Computed values

* 4H-SiC (space group P63mc), Pt on Si's site, on the hexagonal site of Si, net spin 3 μB at charge -1 and 2 μB at charge -2: HISS (remark: such values missed their lab check) full width at half maximum of the emission band at 0 K for hole capture at charge -2 0.34 eV